Within PBE+U, Sr4VTaO8 in Cmmm, orthorhombic is found to have a magnetization M of 0.00 Bohr magnetons per atom.

Within DFT-PBE, Ru5Pt3Ag2 in Cmmm (-3% uniaxial strain along [100]) is found to have a magnetization M of 0.10 Bohr magnetons per atom.

VNbO4 in Cmmm, orthorhombic was studied in PBE+rVV10L, where its magnetization M equals 0.30 Bohr magnetons per atom.

Within PBE+U, Na2MgVF7 in Imma is found to have a magnetization M of 0.18 Bohr magnetons per atom.

Within LAK, MnNiP in P-62m is found to have a magnetization M of 1.14 Bohr magnetons per atom.

beta-chromium phosphate (-1.5% biaxial strain parallel to (001)) was studied in PBE0 (remark: not the ground state), where its magnetization M equals 0.50 Bohr magnetons per atom.

Within PBEsol+SOC, ErCoAgB2 in I-4m2, tetragonal is found to have a magnetization M of 0.50 Bohr magnetons per atom.

Within DFT-HSE06, GeMnO3 in R-3 (on the lattice of GeTiO3) is found to have a magnetization M of 0.60 Bohr magnetons per atom.

cubic Heusler Mn3Ga (ferromagnetic) was studied in MS2, where its magnetization M equals 1.00 Bohr magnetons per atom. Experiment gives Mn3Ga (cubic D0_3, Fm-3m) a saturation moment per atom of 0.133 μB (film, 300 K, on V-buffered MgO, possible atomic disorder).

K2ReCl3Br3 in R3m, rhombohedral (applied [0001]–[1-100] shear of +3%) was studied in DFT-PBEsol, where its magnetization M equals 0.33 Bohr magnetons per atom.

CrTaN2 in P4/mmm, tetragonal was studied in DFT-PBE, where its magnetization M equals 0.61 Bohr magnetons per atom.

NaFeAlF6 in Imma was studied in PBE+U, where its magnetization M equals 0.00 Bohr magnetons per atom.

NaY2FeO6 in R-3, rhombohedral ([0001] axis strained uniaxially by +1.5%) was studied in PBEsol+U, where its magnetization M equals 0.30 Bohr magnetons per atom.

Within HSE03, MnCdC2O6 in R-3, rhombohedral (using the MnFeC2O6 cell parameters) is found to have a magnetization M of 0.50 Bohr magnetons per atom.

MnFePtPd5 in Pmmm, orthorhombic (using the MnFePtNi5 cell parameters) was studied in DFT-PBEsol, where its magnetization M equals 1.01 Bohr magnetons per atom.

FeZnSSe in Cm, monoclinic (+0.8% biaxial strain parallel to (001)) was studied in DFT-PBE, where its magnetization M equals 0.00 Bohr magnetons per atom.

Within DFT-PBE, silver chromium disulfide in R-3m, rhombohedral is found to have a magnetization M of 0.00 Bohr magnetons per atom.

Within DFT-PBE, Mn3Co in P4/mmm, tetragonal (+3% (001) biaxial strain, out-of-plane dimension fixed) (remark: doubtful) is found to have a magnetization M of 1.46 Bohr magnetons per atom.

Within DFT-PBE, LaCo2Si in R-3m, rhombohedral (using the LaPt2Si cell parameters) is found to have a magnetization M of 0.45 Bohr magnetons per atom.

MoReTe4 in P-6m2, hexagonal was studied in WC, where its magnetization M equals 0.05 Bohr magnetons per atom.

Mn6ZnGeC2 in P4/mmm was studied in DFT-PBE, where its magnetization M equals 0.83 Bohr magnetons per atom.

Within LAK, Mn3SSe2 in C2/m (+1.5% biaxial strain in the (010) plane) is found to have a magnetization M of 0.00 Bohr magnetons per atom.

Within DFT (LDA), MnNiAl in P63/mmc is found to have a magnetization M of 1.05 Bohr magnetons per atom.

Within TPSS, Mn2FePd in P4/mmm, tetragonal is found to have a magnetization M of 1.98 Bohr magnetons per atom.